Calculated properties

Within r2SCAN meta-GGA, tetragonal Zn4BeO5 (I-4, #82) is found to have a bulk modulus of 162 GPa.
Li2AuTaTe4 (Pma2) was studied in r2SCAN meta-GGA, where its bulk modulus equals 12 GPa.
In the lab, MgB2 (P6/mmm) shows a bulk modulus of 151 GPa. Within r2SCAN meta-GGA, tetragonal MgB2 (I41/amd, #141) is found to have a bulk modulus of 160 GPa.
Within r2SCAN meta-GGA, rhombohedral Y2Fe3Co (R-3m, #166) is found to have a bulk modulus of 105 GPa.
Within r2SCAN meta-GGA, orthorhombic TcRuSi (Pnma, #62) is found to have a bulk modulus of 274 GPa.
Within r2SCAN meta-GGA, orthorhombic Hf2Ta6MoSn3 (Cccm, #66) is found to have a bulk modulus of 173 GPa.
fergusonite YNbO4 was studied in r2SCAN meta-GGA, where its bulk modulus equals 150 GPa.
tetragonal CaBi2O6 (P42/mnm, #136) was studied in r2SCAN meta-GGA, where its bulk modulus equals 126 GPa.
orthorhombic CoFe2Se2S (Pmmn, #59) was studied in r2SCAN meta-GGA, where its bulk modulus equals 21 GPa.
Within r2SCAN meta-GGA, hexagonal Ni5O4S (P63/mmc, #194) is found to have a bulk modulus of 186 GPa.
Hg3ZnS4 (P-43m) was studied in r2SCAN+rVV10, where its bulk modulus equals 66 GPa.
Zn2InPS2 (P3m1) was studied in r2SCAN+rVV10, where its bulk modulus equals 73 GPa.
Within r2SCAN+U, orthorhombic CoSnTa2O8 (Cmmm, #65) is found to have a bulk modulus of 204 GPa.
Within r2SCAN meta-GGA, trigonal Bi2Mg4O9 (P-3c1, #165) is found to have a bulk modulus of 141 GPa.
Within r2SCAN+rVV10, Cs2NaInSb2 (Ibam) is found to have a bulk modulus of 19 GPa.
Within r2SCAN meta-GGA, hexagonal GdFeNi2 (P63/mmc, #194) is found to have a bulk modulus of 125 GPa.
Within r2SCAN+U, triclinic Gd3CuO6 (P-1, #2) is found to have a bulk modulus of 137 GPa.
ScTiB4 (Pmma) was studied in DFT (PBEsol), where its bulk modulus equals 231 GPa.
Within r2SCAN meta-GGA, trigonal BaLa4Ti4O15 (P3c1, #158) is found to have a bulk modulus of 152 GPa.
Within r2SCAN meta-GGA, Ti5Si3C (P63/mcm) is found to have a bulk modulus of 161 GPa.
VF3 (Cmcm) was studied in r2SCAN meta-GGA, where its bulk modulus equals 30 GPa.
Within r2SCAN meta-GGA, tetragonal La6MgIn (P4/mmm, #123) is found to have a bulk modulus of 33 GPa.
orthorhombic Mg2GaSbN4 (Pmn21, #31) was studied in r2SCAN meta-GGA, where its bulk modulus equals 143 GPa.
Within r2SCAN meta-GGA, monoclinic Ti6IrNbO16 (C2/m, #12) is found to have a bulk modulus of 236 GPa.